* Ge5As3 in Pm-3m, No. 221: DFT-PBE lattice constant a 5.435 Å